{"formula": "amorphous InGaZnO4 (cooled at 3 K/ps)", "case": "Ga atom (bonded to 4 O; 2.73 Å from the defect) at interstitial H (charge +1; as a hydroxyl; nearest metals In at 2.5 Å, In at 2.7 Å, In at 2.7 Å, Zn at 2.7 Å and Ga at 2.7 Å)", "xc": "r2SCAN", "remark": "such values missed their lab check; a learned potential made the glass", "nuclear quadrupole coupling constant C_Q of ⁷¹Ga [MHz]": 13.5, "asymmetry parameter of the nuclear quadrupole interaction": 0.09}
{"formula": "Ga2O3 in the amorphous phase", "case": "Ga atom (bonded to 5 O; 3.85 Å from the defect) at an O vacancy holding one H (charge +1; as H on metal; the missing O was bonded to 3 Ga; nearest metals Ga at 1.7 Å, Ga at 1.9 Å, Ga at 2.1 Å, Ga at 3.3 Å and Ga at 3.4 Å)", "xc": "LAK on r2SCAN geometries", "remark": "such values missed their lab check; a learned potential made the glass", "nuclear quadrupole coupling constant C_Q of ⁷¹Ga [MHz]": -26.0}
{"formula": "amorphous InGaZnO_x (In/Ga/Zn molar ratio 1/3/2)", "case": "Ga atom (bonded to 5 O at 1.82 to 2.01 Å), pristine structure from quench run 3", "xc": "LAK on r2SCAN geometries", "remark": "such values missed their lab check; a learned potential made the glass", "nuclear quadrupole coupling constant C_Q of ⁷¹Ga [MHz]": -16.8}
{"formula": "amorphous InGaZnO_x (In/Ga/Zn molar ratio 3/2/1)", "case": "Ga atom (bonded to 4 O; 2.59 Å from the defect) at interstitial H (charge +1; as a hydroxyl; nearest metals In at 2.6 Å, Ga at 2.6 Å, In at 2.8 Å, In at 3.1 Å and In at 3.1 Å)", "xc": "LAK on r2SCAN geometries", "remark": "such values missed their lab check; a learned potential made the glass; includes a lasting rearrangement of the glass", "nuclear quadrupole coupling constant C_Q of ⁷¹Ga [MHz]": 18.7}